DFT results

Fe6CoPtNi4 [Cm], Pt_Ni^{0} (site 1 of 4), calculated in a cell of 36 atoms; r²SCAN; DOS within ~0.4 eV of E_F: 0.716 states/eV per atom; electron spin polarization in an energy window around E_F: -63.02 %; total spin moment m_s of the cell: 65.85 Bohr magnetons; maximum spin magnetic moment on a single atom: 3.059 Bohr magnetons
TiPdTe4 [P-3m1], Zr_Ti, substituted fraction x = 1/4; HSE06; DOS within ~0.4 eV of E_F: 0.380 states/eV per atom
MgY3Cu8 [Cm], Pd substituting for Cu (site 3 of 4), 1 in 24; PBEsol; DOS within ~0.4 eV of E_F: 0.592 states/eV per atom
antiperovskite Sm3AlC, Si_Al, substituted fraction x = 1/8; PBEsol; DOS within ~0.4 eV of E_F: 4.255 states/eV per atom; electron spin polarization in an energy window around E_F: 77.11 %; total spin moment m_s of the cell: 133.9 Bohr magnetons; maximum spin magnetic moment on a single atom: 5.292 Bohr magnetons
Ti2PtPdGa2 [P-6m2]; PBEsol; DOS within ~0.4 eV of E_F: 0.666 states/eV per atom
CuIr2Al4 [P4/mmm]; PBEsol; DOS within ~0.4 eV of E_F: 0.363 states/eV per atom
Fe2Ni [Pnma]; PBEsol; DOS within ~0.4 eV of E_F: 1.222 states/eV per atom; electron spin polarization in an energy window around E_F: -7.26 %; maximum spin magnetic moment on a single atom: 2.295 Bohr magnetons
Sr4CaB3PN5 [P4/mmm], dopants on nearby sites; LDA; DOS within ~0.4 eV of E_F: 0.279 states/eV per atom